Calculated properties

wurtzite GaN in P63mc, Ca on Ga's site next to In on Ga's site, charge +1, spin 1, about Cs symmetry, nucleus: N with 4 Ga at 1.93 to 1.95 Å, 2.89 Å from the atom with the most spin, mean of 2 alike
functional: r²SCAN on HSE06 geometries
quadrupole coupling eQVzz/h of ¹⁴N: 0.35 MHz
net spin on the atom (in its Voronoi cell): 0.067 electrons

wurtzite aluminum nitride, B–N defect pair (B_Al–N_i), charge 0, spin 1/2, about Cs symmetry, nucleus: N with 1 B at 1.64 Å and 3 Al at 1.91 to 1.95 Å, 2.59 Å from the atom with the most spin, mean of 2 alike
functional: r²SCAN on HSE06 geometries
quadrupole coupling eQVzz/h of ¹⁴N: 1.48 MHz
net spin on the atom (in its Voronoi cell): 0.027 electrons